Simulation summary

A neutral Ir vacancy in Zr2IrCo [R-3m] (32-atom cell) was studied in DFT-PBEsol, where its DOS near EF (about ±0.4 eV) equals 0.776 states/eV per atom, its net spin magnetisation per cell equals 0.000 μB and its largest local spin magnetic moment μ_spin equals 1.243 μB. Mn2BaPAs [I4mm] was studied in DFT-PBEsol, where its spin polarization near the Fermi level equals -28.19 % and its largest local spin magnetic moment μ_spin equals 1.552 μB. A substitutional Ge impurity at the N site in La4NS3Cl3 [P63mc] (substitution level 1/4) was studied in DFT (LDA) (remark: doubtful: it includes the strain energy of another functional's geometry), where its energy of substitution equals 6.90 eV. Within DFT (LDA), K3Ag3SbAs [R3m] is found to have a mixing energy relative to K3Ag3Sb2 and K3Ag3As2 in the R-3m structure of 4.159 meV/atom. Within DFT-r2SCAN, the (100) surface of K2CuVSe4 [Fddd] (4.2 Å film) is found to have a mean nearest-neighbor separation of 2.568 Å, a height difference between the highest and lowest nuclei in the film of 4.952 Å and a minimum atomic pair distance r_min of 2.282 Å. A substitutional Ge impurity at the Pb site (8-fold site) in ZrPbO3 [Pbam] (substitution level 1/8) was studied in DFT-HSE06, where its lattice constant a equals 5.899 Å, its length of lattice vector b equals 11.79 Å, its c lattice constant equals 8.190 Å, its average distance from the dopant site to its 8 nearest neighbors equals 2.668 Å and its relative change in volume per atom equals -0.609 %. Within DFT-r2SCAN, a substitutional Ta impurity at the Mo site in MoP [P3m1] (substitution level 1/18) is found to have an energy of substitution of -0.37 eV. Cu4InGaAl2S8 [Amm2] was studied in DFT-HSE06, where its mass per unit volume equals 4.025 g/cc, its mean nearest-neighbor separation equals 2.294 Å, its lattice constant a equals 7.544 Å, its length of lattice vector b equals 7.538 Å, its c lattice constant equals 10.87 Å and its average distance from In to its 4 nearest neighbors equals 2.459 Å.